First-principles data

We ran HISS on O-vacancy defect in a-InGaZnO$_{4}$ cooled at 270 K ps⁻¹ (168-atom sample no. 5, Fermi level at the conduction band minimum, against ½O2) (remark: a learned potential made the glass; not checked against measurements; corrected for the glass's own relaxation) and found that its formation energy of the most favorable site in the +2 charge state is 3.63 eV.
When V_O in amorphous In-Ga-Zn-O (In:Ga:Zn = 1:4:1 at. ratio) (174-atom sample no. 8, Fermi level at the conduction band minimum, against ½O2) is calculated with DFT (r2SCAN) (remark: a learned potential made the glass; not checked against measurements), the formation energy of the most favorable site in the +2 charge state is 2.69 eV and the formation energy of the most favorable site in the 0 charge state is 2.86 eV.
When O-vacancy defect in amorphous Ga$_{2}$O$_{3}$ (180-atom sample no. 4, Fermi level at the conduction band minimum, against ½O2) is calculated with hybrid DFT (HSE06) (remark: a learned potential made the glass; not checked against measurements), the formation energy of the most favorable site in the 0 charge state is 2.87 eV.
When interstitial H in amorphous In-Ga oxide (In:Ga = 1:5) (180-atom sample no. 7, Fermi level at the conduction band minimum, against ½H2) is calculated with hybrid DFT (HSE06) (remark: a learned potential made the glass; not checked against measurements; includes a lasting rearrangement of the glass), the ΔE$_{f}$ of OH adjacent to two trapped electrons at its lowest-energy site (q = -1) is 0.19 eV.
We ran HISS on an O vacancy in amorphous In-Ga oxide (In:Ga = 1:1) (180-atom sample no. 1, Fermi level at the conduction band minimum, against ½O2) (remark: a learned potential made the glass; not checked against measurements) and found that its formation energy of the most favorable site in the 0 charge state is 2.38 eV.
We ran HISS on O-vacancy defect in an a-Ga-Zn-O film composition of Ga:Zn = 1:2 (atomic) (156-atom sample no. 2, Fermi level at the conduction band minimum, against ½O2) (remark: a learned potential made the glass; not checked against measurements) and found that its formation energy of the most favorable site in the +2 charge state is 3.56 eV.
We ran DFT (r2SCAN) on H at an interstitial site in amorphous In-Zn oxide (In:Zn = 2:1 at. ratio) (168-atom sample no. 4, Fermi level at the conduction band minimum, against ½H2) (remark: a learned potential made the glass; not checked against measurements) and found that its formation energy of the most favorable site in the +1 charge state is -1.82 eV and its lowest formation energy over sites at charge -1, considering only hydride configurations at -1 is 0.76 eV.
When interstitial hydrogen in amorphous indium gallium zinc oxide (In:Ga:Zn = 10:1:1) (177-atom sample no. 2, Fermi level at the conduction band minimum, against ½H2) is calculated with DFT (r2SCAN) (remark: a learned potential made the glass; not checked against measurements), the formation energy of the most favorable site in the +1 charge state is -1.74 eV and the lowest formation energy over sites at charge -1, considering only hydride configurations at -1 is 1.02 eV.
We ran DFT (r2SCAN) on H at an interstitial site in amorphous In-Zn oxide (In:Zn = 5:1 at. ratio) (174-atom sample no. 4, Fermi level at the conduction band minimum, against ½H2) (remark: a learned potential made the glass; not checked against measurements) and found that its formation energy of the most favorable site in the +1 charge state is -1.81 eV and its lowest formation energy over sites at charge -1, considering only hydride configurations at -1 is 1.21 eV.
When H interstitial in amorphous In$_{2}$O$_{3}$ (180-atom sample no. 3, Fermi level at the conduction band minimum, against ½H2) is calculated with HSE06 (relaxed in HSE06) (remark: a learned potential made the glass; not checked against measurements; includes a lasting rearrangement of the glass), the ΔE$_{f}$ of OH adjacent to two trapped electrons at its lowest-energy site (q = -1) is -0.42 eV.
When H at an interstitial site in amorphous Ga-Zn oxide (Ga:Zn = 2:1 at. ratio) (168-atom sample no. 4, Fermi level at the conduction band minimum, against ½H2) is calculated with DD-PBE0 (remark: a learned potential made the glass; not checked against measurements), the formation energy of the most favorable site in the +1 charge state is 0.05 eV and the lowest formation energy over sites at charge -1, considering only hydride configurations at -1 is -0.47 eV.
We ran DFT (r2SCAN) on V_O in amorphous In-Ga-Zn-O (In:Ga:Zn = 1:1:4 at. ratio) (mean over samples, Fermi level at the conduction band minimum, against ½O2) (remark: a learned potential made the glass; not checked against measurements) and found that its formation energy of the most favorable site in the +2 charge state is 2.06 eV and its formation energy of the most favorable site in the 0 charge state is 2.74 eV.